{"compound": "(101)-oriented α-cristobalite SiO2 with 4.9 single surface silanol groups per square nanometer", "system": "etch step (*O)Si(CH3)3 + HF(g) + NH3(g) → *OH + NH3(g) + SiF(CH3)3(g) (HF breaking the last Si-O back bond, with NH3 as the proton's relay), A_cell = 1.63 nm²", "method": "HSE06-D3(BJ)//r²SCAN+rVV10 with a ωB97M-V cluster correction", "remark": "not checked against measurements; other bonds change too", "relative energy of the separated products (separated reactants = 0) [eV]": 0.01, "energy of reaction from infinitely separated reactants to surface-bound products prior to desorption [eV]": -1.12, "energy required to desorb both gaseous products [eV]": 1.14}
{"compound": "CH3C(CH)CH* → CH3CCH* + CH* on Mo(321)", "method": "r²SCAN+rVV10//rev-vdW-DF2", "remark": "not checked against measurements", "ΔE_rxn (species adsorbed separately) [eV]": -0.56}
{"compound": "SiFCH3* → SiCH3* + F* on Ru(0001)", "method": "optB88-vdW//rev-vdW-DF2", "remark": "not checked against measurements", "ΔE_rxn (species adsorbed separately) [eV]": 0.52}
{"compound": "the reaction CH3C(CH)(CH2)NH2* → CH3C(C)(CH2)NH2* + H* on Mo/N-terminated β-Mo2N(001)", "method": "r²SCAN+rVV10//rev-vdW-DF2", "remark": "not checked against measurements", "ΔE_rxn (species adsorbed separately) [eV]": -0.13}
{"compound": "Si(111):Cl with one Cl per top Si", "system": "etch step (*Si)3SiCl + HF(g) → (*Si)2SiClF + *SiH (HF breaking the Si-Si back bond), 1.15 nm² slab cell", "method": "ωB97M-V//r²SCAN+rVV10", "remark": "not checked against measurements; other bonds change too", "ΔE_rxn (separated reactants → product) [eV]": 0.13}
{"compound": "splitting of adsorbed MoOI3 into adsorbed MoOI2 and one iodine adatom on the silicon-terminated (10-11) plane of hexagonal MoSi2", "method": "rev-vdW-DF2", "remark": "this method puts whole depositions too far uphill; the surface itself rearranges", "ΔE_rxn (species adsorbed separately) [eV]": -0.85}
{"compound": "the reaction TiBr4* + AlCl2* → AlBrCl2* + TiBr3* on Al-terminated γ-TiAl(110)", "method": "optB88-vdW//rev-vdW-DF2", "remark": "this method puts whole depositions too far uphill", "ΔE_rxn (species adsorbed separately) [eV]": 0.15}
{"compound": "β-Si3N4(0001) passivated by 6.0 NH2 and 6.0 NH per nm²", "system": "etch step (*N)2Si(OH)2 + HCOOH(g) → (*N)Si(OCHO)(OH)2 + *NH (HCOOH breaking the Si-N back bond; once the site has reacted with 1 H2O; the site also has a dative bond to *NH2), 1.50 nm² slab cell", "method": "HSE06-D3(BJ)//r²SCAN+rVV10", "remark": "not checked against measurements; other bonds change too", "reaction energy relative to the separated reactants, at the most favorable site found [eV]": -1.31}
{"compound": "breakdown of CH2OH already adsorbed on Ni/Si-terminated NiSi(111) into CH2* and OH*", "method": "optB88-vdW//rev-vdW-DF2", "remark": "not checked against measurements", "ΔE_rxn (species adsorbed separately) [eV]": -1.65}
{"compound": "reaction Ir(Cp)* → Ir(cyclo[CCHCHCHCH])* + H* on Ir(111)", "method": "rev-vdW-DF2", "remark": "this method puts whole depositions too far uphill", "ΔE_rxn (species adsorbed separately) [eV]": 0.62}
{"compound": "CH3NH* → CH3N* + H* step on the Si-terminated IrSi(011) slab (axes b < a < c)", "method": "r²SCAN+rVV10//rev-vdW-DF2", "remark": "not checked against measurements", "ΔE_rxn (species adsorbed separately) [eV]": 0.84}
{"compound": "Rh(111) with 6.0×10¹⁴ cm⁻² Cl adsorbed on the terrace", "system": "etch step *RhCl + *Cl → RhCl2(g) (the Rh is an adatom, and takes Cl from the terrace), 0.99 nm² slab cell", "method": "RPBE//r²SCAN+rVV10", "remark": "not checked against measurements; another form of the site takes a further ligand with no barrier; its electronic state is in doubt; other bonds change too; r2SCAN+rVV10's magnetism here may be an artefact", "energy change of the surface reaction up to the adsorbed products, without desorption [eV]": -0.02}
{"compound": "a-Al2O3 with an OH site density of 7.2 sites/nm²", "system": "reaction O-H* + GaMe3 → O-GaMe2* + CH4 (GaMe3 = trimethylgallium), in-plane cell area 1.11 nm²", "method": "rev-vdW-DF2//r²SCAN+rVV10", "remark": "not checked against measurements; one patch of a glass that a learned potential made; the slab has a lower form", "E(adsorbed products) − E(separated reactants) [eV]": -2.27, "overall energy change of reaction from isolated reactants to isolated products [eV]": -2.09, "E_des of the gaseous product [eV]": 0.18}
{"compound": "the reaction O2* → 2 O* on Al-terminated RuAl(100)", "method": "optB88-vdW//rev-vdW-DF2", "remark": "not checked against measurements", "ΔE_rxn (species adsorbed separately) [eV]": -3.77}
{"compound": "otherwise H-terminated 4H-SiC(000-1) with bilayer steps", "system": "reaction SiH2Cl* + H* → SiH2* + HCl(g) (elimination from an adsorbed fragment; the group's Cl leaves with the other site's H, and its Si atom bonds to that site) at an atom of a step's edge and the lower terrace's nearest (Si-SiH2Cl and C-H), in-plane supercell area 2.62 nm²", "method": "rev-vdW-DF2//r²SCAN+rVV10", "remark": "not checked against measurements", "reaction energy to the separated products [eV]": 1.66, "pre-desorption reaction energy (to adsorbed products) [eV]": 1.38, "desorption energy of the gas-phase product [eV]": 0.28}
{"compound": "clean germanium-terminated silicon (001) surface, 2×1", "system": "reaction P (adatom) + Ge (top layer) → P (top layer) + Ge (adatom) (an adatom's exchange into the top layer), in-plane supercell area 2.36 nm²", "method": "RPBE//r²SCAN+rVV10", "remark": "not checked against measurements", "energy of reaction [eV]": -0.43}